Computed values

monoclinic CoTi₂S₄ (100) (C2/m) (terminated by half a layer of Co, with 2 S beneath) was studied in r2SCAN meta-GGA, where its directionally averaged tensile surface stress equals -0.7 N/m.
Within r2SCAN meta-GGA, cubic Rh₂MnAl (110) (Fm-3m) (Rh₂MnAl-terminated, with Rh₂MnAl beneath) is found to have a directionally averaged tensile surface stress of 2.6 N/m.
rhombohedral V₃C₂ (01-12) (R-3c) (V-terminated, with C beneath) was studied in r2SCAN meta-GGA, where its directionally averaged tensile surface stress equals 3.4 N/m.
The (0001) surface of Zr5C4N (R-3m) (ending in half a plane of N over Zr) was studied in r2SCAN meta-GGA, where its directionally averaged tensile surface stress equals -2.7 N/m.
Within r2SCAN+rVV10, the (101) surface of CuGa4AlTe8 (P-42m) (ending in 2 Te over 2 Ga) is found to have a directionally averaged tensile surface stress of 0.1 N/m.
Within r2SCAN meta-GGA, monoclinic Y₆PtS₅ (10-1) (C2/m) (Y₆PtS₅-terminated, with Y₆PtS₅ beneath) is found to have a directionally averaged tensile surface stress of 1.7 N/m.
Within r2SCAN meta-GGA, tetragonal V₅SiC₂ (102) (I4/mcm) (C-terminated, with V beneath) is found to have a directionally averaged tensile surface stress of 1.9 N/m.
Within r2SCAN meta-GGA, tetragonal LaNiPdSi₂ (001) (I-4m2) (terminated by half a layer of La, with Si beneath) is found to have a directionally averaged tensile surface stress of 1.4 N/m.
triclinic La₂Ru₂Ga₃ (010) (P-1) (La-terminated, with Ga beneath) was studied in r2SCAN meta-GGA, where its directionally averaged tensile surface stress equals 1.7 N/m.
Within r2SCAN meta-GGA, hexagonal URhIn (10-10) (P-62m) (U-terminated, with Rh beneath) is found to have a directionally averaged tensile surface stress of 1.7 N/m.
Within r2SCAN meta-GGA, cubic Sr₂Ir (111) (Fm-3m) (Sr-terminated, with Ir beneath) is found to have a directionally averaged tensile surface stress of 1.9 N/m.
Within r2SCAN meta-GGA, tetragonal Sc₂Rh₄InAl (101) (P4/mmm) (terminated by half a layer of Sc, with Rh beneath) is found to have a directionally averaged tensile surface stress of 1.5 N/m.
tetragonal BaMn₂Bi₂ (001) (I4/mmm) (terminated by half a layer of Ba, with Bi beneath) was studied in r2SCAN+rVV10, where its directionally averaged tensile surface stress equals -0.4 N/m.
Within r2SCAN+rVV10, the (001) surface of MgIn2SnAs4 (I-42m) (ending in half a plane of In over 2 As) is found to have a directionally averaged tensile surface stress of 0.3 N/m.
Within r2SCAN meta-GGA, CuAu-ordered InGaP₂ (112) (P-terminated, with InGa beneath) is found to have a directionally averaged tensile surface stress of 0.5 N/m.
The (201) surface of Sc3Se4 (C2/m) (ending in Se over Sc) was studied in r2SCAN meta-GGA, where its directionally averaged tensile surface stress equals 1.2 N/m.